Compound & Space group & System & Method & Remark & Result & experiment \\
\hline
Ag1 Co8 & I4/mmm & - & MACE-MPA-0 (machine-learned potential) & - & elastic tensor component C$_{44}$ 114.0 GPa; Poisson's ratio (Voigt–Reuss–Hill average) 0.291; polycrystalline P-wave velocity 5.536 km s⁻¹; polycrystalline shear wave velocity 3.004 km s⁻¹; θ$_{D}$^el 439.0 K & - \\
Ca1 Hg3 Mg2 O6 & C2/m & - & PBEsol & - & E$_{f}$ -1.65 eV/atom & - \\
Ag2 Cu1 Sn3 & R-3c & - & WC & doubtful: it includes the strain energy of another functional's geometry & E$_{f}$ 0.00 eV/atom & - \\
V3Cr5 & P4/mmm & +1% biaxial strain in the (110) plane & SevenNet-0 (machine-learned potential) & - & E(ε) − E(0) 0.322 meV per atom; average in-plane normal stress (+ tensile, − compressive) 0.430 GPa & - \\
h-iron(II,III) oxide & Cmcm & - & optPBE-vdW & not the ground state & D(E) averaged from about 0.4 eV below to about 0.4 eV above E$_{F}$ 1.117 states/eV per atom; spin polarization near E$_{F}$ -37.74 %; largest on-site spin moment 3.708 μ_B & Fe3O4 (Fd-3m): ordered moment = 3.7 μB (powder, for Fe, 298 K, B (octahedral) site, room temperature uncertain) \\
Ca2 Cd1 O3 & C2/m & - & r2SCAN & - & hole conductivity effective mass (directional harmonic mean) 1.397 m0; relative energy vs. Immm ordering 1.129 meV per atom & - \\
C8 Nb3 Si5 & P3m1 & ε_[1-100] = +2.4%, uniaxial & PBEsol & - & volume per atom 11.9 Å3/atom & - \\
C$_{8}$H$_{18}$N$_{4}$O$_{6}$ & P2$_{1}$/c & - & rVV10 & doubtful & electron effective mass m* 4.86 m0 & - \\
MgZnNa4Si2Se8 & Amm2 & at 1 GPa & r2SCAN & - & volume per atom 26.0 Å3/atom & - \\
Ag1 Au4 Pd1 & F-43m & - & EAM (force field) & - & arithmetic mean of the Voigt and Reuss shear moduli 31.94 GPa; Young's modulus E in the Hill approximation 89.01 GPa; elastic tensor component C$_{11}$ 168.8 GPa; elastic tensor component C$_{12}$ 124.3 GPa; elastic tensor component C$_{44}$ 40.66 GPa; Poisson's ratio (Voigt–Reuss–Hill average) 0.393 & - \\
Ni3 Pt1 S6 & R3 & - & PBEsol & - & volume per atom 15.0 Å3/atom & - \\
YGaCl6 & R-3 & - & SevenNet-0 (machine-learned potential) & - & arithmetic mean of the Voigt and Reuss shear moduli 15.81 GPa; Young's modulus E in the Hill approximation 37.08 GPa; elastic tensor component C$_{11}$ 34.69 GPa; elastic tensor component C$_{12}$ 0.56 GPa; elastic tensor component C$_{13}$ 15.13 GPa; elastic tensor component C$_{33}$ 51.61 GPa & - \\